DFT results

compound  space group  functional  formation energy [eV/atom]
TiLi3N2  Ia-3  r²SCAN  -1.0
CoCu2GeAs3  P-1  r2SCAN+rVV10  -0.1
ZrAu2PtO5  P-1  r²SCAN  -1.3
ZnAg2Sb  P4/nmm  r2SCAN+rVV10  0.0
ordered CoIn0.5Al0.5O3  P-1  r2SCAN+U  -1.8
Li4NbO5  P-1  r²SCAN  -2.3
Pt2Ir3P2  Cmcm  r2SCAN+rVV10  -0.4
AlLaSiS5  Fmmm  r2SCAN+rVV10  -1.4
Ir2RuO7  Immm  r2SCAN+rVV10  -0.9
ZrAl2S5  C2/c  r2SCAN+rVV10  -1.4
TcRu3  Pmm2  r²SCAN  -0.1
MoSrSiO6  Pc  r²SCAN  -2.7
WFeO3F3  R3  r²SCAN  -2.5
Cu3Au-type Ir3Zr  -  r²SCAN  -0.8
TcTiCa2O6  P2_1/c  r²SCAN  -2.9
CoIBr  I2_12_12_1  r2SCAN+rVV10  -0.4